Calculated properties

ordered In₀.₅AlGa₀.₅Se₃, two-dimensional structure, +3.6% biaxial strain in its plane; GLLB-SC; hole effective mass (harmonic mean over directions) 0.648 m₀
Sr₂HfPbO₆ in No. 123; LAK (remark: doubtful); hole effective mass (harmonic mean over directions) 0.605 m₀
Cd₄SiS₆ in No. 9, +3% shear strain between [010] and [001]; GGA-PBEsol; hole effective mass (harmonic mean over directions) 1.405 m₀; elastic strain energy 1.213 meV/atom; shear stress τ 0.570 GPa
La4Y2O9 in C2/m, -1.5% biaxial strain in the (001) plane; GGA-PBEsol; hole effective mass (harmonic mean over directions) 1.567 m₀; elastic strain energy 5.634 meV/atom; mean in-plane stress (negative in compression) -3.851 GPa
ZnSn₂O₃, two-dimensional structure; r2SCAN+rVV10; hole effective mass (harmonic mean over directions) 7.689 m₀
SnGeSe2 in Pmc21, +2% uniaxial strain along [100]; GLLB-SC; hole effective mass (harmonic mean over directions) 0.399 m₀
SrPbHf₂O₆ in No. 123, on the lattice of SrPbTi2O6; LDA (remark: doubtful); hole effective mass (harmonic mean over directions) 1.637 m₀
ordered In₀.₅GaAl₀.₅O₃ in No. 8; RPBE (remark: doubtful); hole effective mass (harmonic mean over directions) 3.800 m₀
YLuSi₂O₇ in No. 5; GGA-PBE; hole effective mass (harmonic mean over directions) 2.510 m₀
Cu₂ScAlO₄ in No. 164; GGA-PBE (remark: doubtful); hole effective mass (harmonic mean over directions) 2.191 m₀; elastic modulus C11 214.4 GPa; elastic modulus C12 74.85 GPa; Poisson's ratio (Hill) 0.335; polycrystalline longitudinal sound velocity 6.850 km/s
ordered Mg₀.₅Zn₀.₅O in No. 187, -0.75% biaxial strain in the (10-10) plane; PBE+U; hole effective mass (harmonic mean over directions) 1.082 m₀; elastic strain energy 0.735 meV/atom; mean in-plane stress (negative in compression) -1.259 GPa
YCuSe₂ in No. 14, +3% biaxial strain in the (100) plane; LDA; hole effective mass (harmonic mean over directions) 0.265 m₀
Hf₂ZrSi₃N₈ in No. 1; GGA-PBEsol; hole effective mass (harmonic mean over directions) 1.567 m₀
MgSe in P63mc; LAK; hole effective mass (harmonic mean over directions) 0.679 m₀
Cs₂AuInBr₆ in No. 31; GGA-PBE; hole effective mass (harmonic mean over directions) 1.689 m₀
ordered Sn₀.₅Si₀.₅O₂ in No. 216; mBJ (remark: doubtful); hole effective mass (harmonic mean over directions) 3.528 m₀
ordered AlAs₀.₂₅Sb₀.₇₅ in No. 160; GGA-PBEsol; hole effective mass (harmonic mean over directions) 0.183 m₀
ordered W₀.₅Mo₀.₅SeTe in No. 156, -0.5% biaxial strain in the (0001) plane; PBE+D3(BJ); hole effective mass (harmonic mean over directions) 1.085 m₀; elastic strain energy 0.736 meV/atom; mean in-plane stress (negative in compression) -0.954 GPa
Cd₃SSeTe in No. 156; r²SCAN; hole effective mass (harmonic mean over directions) 0.277 m₀
NaBr in No. 225, on the lattice of AgBr; r²SCAN; hole effective mass (harmonic mean over directions) 0.957 m₀
ordered Cd₀.₄Hg₀.₄Zn₀.₂S in No. 44; GGA-PBEsol; hole effective mass (harmonic mean over directions) 0.142 m₀
MgMnSSe in Pmm2; LDA (remark: not the ground state); hole effective mass (harmonic mean over directions) 0.395 m₀; max. atomic spin moment ms 4.680 Bohr magnetons
Pb2ZrTiO6 in Pmm2, started as Pmm2; r2SCAN+rVV10 (remark: doubtful); hole effective mass (harmonic mean over directions) 0.534 m₀
NaCl-type SrTe, +1.6% biaxial strain in the (001) plane, other dimensions held; r²SCAN; hole effective mass (harmonic mean over directions) 0.394 m₀; elastic strain energy 5.056 meV/atom; mean in-plane stress (negative in compression) 1.349 GPa
ordered Ba₀.₅Sr₀.₅TiO₃ in No. 123, +3% uniaxial strain along [001]; GGA-PBEsol (remark: doubtful); hole effective mass (harmonic mean over directions) 1.134 m₀
PbZrO₃ in No. 221, on the lattice of PbTiO3; GGA-PBEsol; hole effective mass (harmonic mean over directions) 0.371 m₀
Cu₂SnO₃ in No. 9; GGA-PBE (remark: doubtful: the gap is so narrow that the bands may be inverted); hole effective mass (harmonic mean over directions) 5.324 m₀
ordered Hf₀.₂₅Zr₀.₂₅Ti₀.₅O₂ in No. 25, +4.5% shear strain between [001] and [010]; r2SCAN+D3(BJ)-ATM; hole effective mass (harmonic mean over directions) 1.832 m₀; elastic strain energy 2.427 meV/atom; shear stress τ 1.401 GPa
InGaScAlO₆ in No. 146; GGA-PBE (remark: doubtful); hole effective mass (harmonic mean over directions) 2.002 m₀
CsRbMnCl₄ in No. 107, spins ferromagnetic; GGA-PBE; hole effective mass (harmonic mean over directions) 0.659 m₀; VRH shear modulus G 8.03 GPa; aggregate Young's modulus Y (VRH) 20.95 GPa; elastic modulus C11 32.36 GPa; elastic modulus C12 9.63 GPa; elastic modulus C13 11.28 GPa
Li2CaSiO4 in I-42m, at 7.5 GPa; GGA-PBEsol (remark: doubtful); hole effective mass (harmonic mean over directions) 1.873 m₀
CaCN₂ in No. 166, +1% biaxial strain in the (0001) plane, other dimensions held; GGA-PBEsol; hole effective mass (harmonic mean over directions) 0.837 m₀; elastic strain energy 1.151 meV/atom; mean in-plane stress (negative in compression) 1.370 GPa